Calculations on the (110) surface of Sc2HfIr3 (P4/mmm) (6.6 Å film) with r²SCAN (remark: doubtful) yield a density of states within about 0.2 eV of the Fermi energy of 0.622 states/eV per atom.
With r²SCAN, we obtain for the (110) face of tetragonal Fe₄Rh₅Zn (P4/mmm) (4.2 Å slab) a density of states within about 0.2 eV of the Fermi energy of 0.552 states/eV per atom, a spin polarisation in the vicinity of the Fermi level of -53.93 % and a largest atomic spin magnetic moment of 3.481 Bohr magnetons.
Calculations on the neutral carbon interstitial in monoclinic Ir₃Cu (C2/m) (supercell size: 36 atoms) with BEEF-vdW yield a density of states within about 0.4 eV of the Fermi energy of 0.876 states/eV per atom.
With r²SCAN, we obtain for the neutral cadmium vacancy in rhombohedral CdIn₂GeO₆ (R3) (40-atom supercell, elemental reference states) a formation energy of 5.39 eV.